Simulation summary

| Crystal | Space group | Case | lab value | Method | Remark | Result |
|---|---|---|---|---|---|---|
| Se7S | I4/mmm | - | - | PET-OMat-S (machine-learned potential) | - | volume per atom 22.0 Å3/atom |
| (0001)-oriented α-quartz silica surface | - | 9.1 Å thick film | SiO2 (quartz, P3121): mean surface energy 0.78 J/m² (powder) | MACE-MPA-0 (machine-learned potential) | - | E<sub>surf</sub> 2.20 J m-2 |
| HfZr3CN3 | R3m | neutral C interstitial, 32-atom cell | - | PBEsol | - | density of states within about 0.4 eV of the Fermi energy 0.286 states/eV per atom |
| BN (boron nitride) | - | two-dimensional crystal | - | r²SCAN | - | valence band maximum below the vacuum level 6.03 eV |
| (10-10)-oriented Mg6 S3 Se1 Te2 surface | P31m, trigonal | 6.4 Å thick film | - | LDA | - | electron affinity 3.67 eV |
| Cd1 Ge2 Sn1 Te2 | R3m, rhombohedral | - | - | rev-vdW-DF2 | - | density of states within about 0.4 eV of the Fermi energy 0.285 states/eV per atom |
| ordered Hf<sub>0.5</sub>Ti<sub>0.5</sub>S<sub>2</sub> | P3m1, trigonal | vanadium dopant on a titanium site, site fraction 1/4 | - | vdW-DF-cx | doubtful: it includes the strain energy of another functional's geometry | ΔE<sub>sub</sub> 1.75 eV |
| ordered AsSbSe<sub>0.5</sub>Te<sub>2.5</sub> | Cm, monoclinic | I<sub>Te</sub> center (site 3 of 5), site fraction 1/15 | - | rSCAN | - | calculated widest band gap in the vicinity of the Fermi level 0.485 eV; calculated energy gap between occupied and unoccupied states 0.000 eV |
| (010)-oriented ordered In<sub>0.25</sub>Ga<sub>0.25</sub>Al<sub>0.5</sub>N surface | Cm, monoclinic | 8.1 Å thick film | - | LAK | - | electron affinity 3.72 eV |
| (10-10)-oriented anti-NiAs-type niobium nitride surface | - | 7.7 Å thick film | - | optB88-vdW | doubtful: it includes the strain energy of another functional's geometry | E<sub>surf</sub> 2.50 J m-2 |
| (001)-oriented ordered Ge<sub>0.25</sub>Si<sub>0.75</sub> surface | C2/m, monoclinic | 20.0 Å film with H-terminated surfaces | - | vdW-DF-cx | - | valence band maximum below the vacuum level 4.66 eV |
| epsilon-iron monosilicide | P2<sub>1</sub>3, cubic | - | formation enthalpy -80.4 kJ/mol, or -0.417 eV/atom (298 K) | r²SCAN | doubtful: it includes the strain energy of another functional's geometry | enthalpy of formation -0.28 eV/atom |
| scheelite-type BaWO4 | I41/a | - | - | PBE0@PBE | - | calculated widest band gap in the vicinity of the Fermi level 7.124 eV; calculated energy gap between occupied and unoccupied states 7.124 eV |
| ordered W<sub>0.5</sub>Mo<sub>0.5</sub>O<sub>2</sub> | Cm, monoclinic | two-dimensional crystal, 2-layer | - | r²SCAN | - | valence band maximum below the vacuum level 6.69 eV |
| defect chalcopyrite cadmium gallium telluride | - | neutral Vac<sub>Cd</sub> center, 35-atom simulation cell | - | r²SCAN | doubtful | net magnetic moment of the simulation cell (spin only) 0.250 μB; maximum local spin moment 0.032 μB |
| AlN (aluminum nitride) | - | (11-20) face, 6.3 Å thick film | - | vdW-DF-C09 | - | E<sub>surf</sub> 2.79 J m-2 |
| InSb (indium antimonide) | - | Pb<sub>In</sub> center, site fraction 1/16 | - | PET-OMat-S (machine-learned potential) | - | ΔE<sub>sub</sub> 0.65 eV |
| CoNiAl2 | Pmm2 | (110) surface, 4.3 Å film | - | PBE | - | density of states within about 0.2 eV of the Fermi energy 0.914 states/eV per atom |
| Mg2PCl | P3m1 | (11-20) surface, 7.9 Å film | - | SevenNet-l3i5 (machine-learned potential) | - | E<sub>surf</sub> 0.52 J m-2 |
| (110)-oriented ordered Mg<sub>0.6</sub>Zn<sub>0.4</sub>O surface | I4/mmm, tetragonal | 6.4 Å thick film | - | PBE | - | calculated electronic band gap 2.17 eV |
| GaAlN2 | Pmn21 | (100) surface, 6.3 Å film | - | PBE | - | calculated electronic band gap 2.20 eV |
| Si<sub>2</sub>N<sub>2</sub>O (disilicon dinitride oxide) | Cmc2<sub>1</sub>, orthorhombic | (110) face, 18.8 Å thick film | - | HSE06@PBE | - | electron affinity 2.42 eV |
| ZrTiN2 | R-3m | (10-10) surface, 5.4 Å film | - | LDA | - | density of states within about 0.2 eV of the Fermi energy 0.563 states/eV per atom |
| Co1 Fe2 Pd1 | P4/mmm, tetragonal | - | - | PBE | without LO-TO splitting | maximum zone-center phonon frequency (no LO-TO splitting) 247 cm^-1 |